Computed values

compound	space group	case	method	remark	DFT-RPBE energy of side-by-side O2 dissociation products [eV]
monoclinic LiNiPt2O6	C2/m, #12	(001) surface plane	RPBE	on (001), next to Li and O	2.66
petříčekite (copper diselenide)	-	(010) surface plane	RPBE	on (010), next to Se	-0.23